Within r²SCAN+rVV10, a C atom (bonded to 3 H and N; one of 4 alike) of intact adsorbed SiMe2(NMe2)2 on bare bixbyite In2O3(111) (coverage 0.56 per nm²) is found to have a shortest bond length C-H of 1.09 Å, a longest bond length C-H of 1.10 Å, a bond length C-N of 1.49 Å and a height above the adsorbate-free surface's top heavy atom of 1.5 Å.
Within r²SCAN+rVV10, a C atom (in C3H9OSi; bonded to 2 H, O and C) of the adsorbed product of the step O-H* + SiHMe(OEt)2 → O-SiHMe(OEt)* + EtOH on amorphous SiO$_2$ surface at a coverage of 4.1 OH per nm² (0.69 nm⁻² coverage) (remark: one small patch, and a learned potential made the glass; the surface is metastable, as it has a lower form; the product may have lower forms) is found to have a shortest bond length C-H of 1.09 Å, a longest bond length C-H of 1.10 Å, a bond length C-O of 1.45 Å, a bond length C-C of 1.51 Å and a height above the adsorbate-free surface's top heavy atom of -0.5 Å.
Within r²SCAN+rVV10, a C atom (in C2H6N; bonded to 3 H and N; C-N 1.40 Å) of reacted SiH(NMe2)3 (split into C4H12N2Si (on Ga and O), H (on Ga) and C2H6N (on Ga)) on beta-Ga$_2$O$_3$ (010) (clean surface) (0.73 nm⁻² coverage) (remark: the surface is metastable, as it has a lower form; other products may be lower) is found to have a shortest bond length C-H of 1.09 Å, a longest bond length C-H of 1.20 Å and a height above the adsorbate-free surface's top heavy atom of 2.0 Å.
A C atom (bonded to 2 H and C, and to Al of the surface) of intact adsorbed AlEt3 on clean AlN(10$\bar{1}$0) slab (1.08 nm⁻² coverage) was studied in r²SCAN+rVV10 (remark: partly dissociated, with a bond stretched by over 18%; at best metastable, as a reacted form is lower), where its shortest bond length C-H equals 1.10 Å, its longest bond length C-H equals 1.11 Å, its bond length C-C equals 1.54 Å, its bond length C-Al (to the surface) equals 2.08 Å and its height above the adsorbate-free surface's top heavy atom equals 2.1 Å.